Calculated properties

Calculations on tetragonal TiAgSi2 (No. 129) with hybrid DFT (HSE06) yield a formation energy of -0.21 eV atom⁻¹.

With r2SCAN+SOC, we obtain for orthorhombic Pt5Si3 (No. 55) a formation energy of -0.50 eV atom⁻¹.

Calculations on hexagonal Zr3NbAl2C2 (No. 187) with DFT (r2SCAN) yield a theoretical density of 5.568 g/cc, an average nearest-neighbor distance of 2.447 Å, an a-axis lattice constant of 3.264 Å and a c of 28.74 Å.

With hybrid DFT (HSE06), we obtain for CaTaNbFe3 (I4/mmm) (on the lattice of CaTaNbRu3) a N(E) within ~0.4 eV of E_F of 0.550 states/eV per atom, a spin polarization near the Fermi level of -7.11 % and a largest single-site spin moment (m_max) of 2.962 μB.

With PET-OMAD-S (machine-learned potential), we obtain for monoclinic Mg2PbZnTe4 (No. 8) a formation energy of -0.51 eV atom⁻¹.

Calculations on hexagonal FeNiP (No. 189) with BEEF-vdW yield a computed band-gap energy of 0.00 eV.

Calculations on triclinic C8H26Al2N4 (No. 2) ((001) biaxial strain, ε = -1%) with HSE06+D3 yield an average volume per atom of 8.1 Å³ per atom.

Calculations on tetragonal yttrium disilicide with r2SCAN+rVV10 yield a N(E) within ~0.2 eV of E_F of 0.405 states/eV per atom.

Calculations on MgLa2ZrO6 (R-3) (+1% biaxial strain in the (0001) plane) with DFT-PBEsol yield an average volume per atom of 13.1 Å³ per atom.

With r2SCAN+SOC, we obtain for cubic ScB3N4 (No. 215) an average volume per atom of 7.8 Å³ per atom.

Calculations on trigonal Hf3Zr6Ti3Fe2Se4 (No. 157) with MS-B86bl yield a N(E) within ~0.4 eV of E_F of 0.764 states/eV per atom.

With DFT (r2SCAN), we obtain for tetragonal CaSnS2 (No. 123) a formation energy of -1.43 eV atom⁻¹.

With rev-vdW-DF2, we obtain for NbTi2S2Se4 (P3m1) a formation energy of -1.07 eV atom⁻¹.

With DFT-PBEsol, we obtain for orthorhombic Sc2BiSe (No. 59) a formation energy of -1.17 eV atom⁻¹.

Calculations on Hf4AuCu2Ga (R-3m) with hybrid DFT (HSE06) (remark: without LO-TO splitting) yield an ω_max(Γ) of 200 1/cm.

Calculations on monoclinic Ti3Pt5 (No. 10) with DFT (r2SCAN) yield a computed band-gap energy of 0.00 eV.

With Stillinger-Weber (force field), we obtain for trigonal Hg3Zn5S6Se2 (No. 156) (remark: without LO-TO splitting) an ω_max(Γ) of 452 1/cm.

Calculations on tetragonal carbon diselenide (No. 136) (initially P42/mnm) with GW (G0W0@r2SCAN) yield a computed band-gap energy of 4.89 eV.

Calculations on tetragonal Mg2CuGaSe4 (No. 82) (under 6 GPa) with r2SCAN+D3(BJ) yield an average volume per atom of 21.8 Å³ per atom.

Calculations on triclinic C4Br4S3 (No. 2) with HLE17 yield a computed lowest direct bandgap of 1.788 eV.

With DFT (r2SCAN), we obtain for cubic Cd3PbS4 (No. 221) a formation energy of -0.64 eV atom⁻¹.

With MACE-MPA-0 (machine-learned potential), we obtain for trigonal RbInBiH (No. 156) an average volume per atom of 32.1 Å³ per atom.

With hybrid DFT (HSE06), we obtain for trigonal KMgBiI6 (No. 149) (+1.5% biaxial strain parallel to (0001), zero out-of-plane strain) a computed band-gap energy of 3.62 eV.

Calculations on triclinic Pd2Cu13 (No. 2) ((001) biaxial strain, ε = -1.5%) with PET-OMat-S (machine-learned potential) yield an average volume per atom of 12.2 Å³ per atom.